| Compound | Space group | Case | Method | E$_C$ − E$_D$ [eV] | Deepest defect level measured from the nearest band edge [eV] |
|---|---|---|---|---|---|
| half-Heusler TiPtSn | F$\bar{4}$3m, no. 216 | Pt self-interstitial | r²SCAN, against HSE06's band edges | 0.68 | 0.63 |